{"compound": "wurtzite aluminium nitride", "space_group": "P63mc, no. 186", "system": "Ru atom occupying an Al lattice site (RuAl), charge +1", "method": "DFT (PBEsol)", "remark": "from a small supercell, whose images affect the defect strongly", "Ru self-force constant along the softest principal axis [eV/Å²]": 12.1, "on-site force constant of Ru along the intermediate principal axis [eV/Å²]": 27.7, "on-site spring constant k_max of ruthenium in the direction of greatest stiffness [eV/Å²]": 27.7}
{"compound": "3C-SiC", "space_group": "F-43m", "system": "Ru on Si's site, neutral", "method": "DFT (PBEsol)", "remark": "from a small supercell, whose images affect the defect strongly", "isotropic on-site force constant of Ru [eV/Å²]": 19.1}
{"compound": "zinc-blende Ge0.5Si0.5", "system": "Ru atom occupying a Si lattice site (RuSi), ordered model, neutral", "method": "DFT (PBEsol)", "remark": "from a small supercell, whose images affect the defect strongly", "isotropic on-site force constant of Ru [eV/Å²]": 16.7}
{"compound": "diamond cubic Si", "space_group": "Fd-3m", "system": "Ru on Si's site, neutral", "method": "DFT (PBEsol)", "remark": "from a small supercell, whose images affect the defect strongly", "isotropic on-site force constant of Ru [eV/Å²]": 17.3}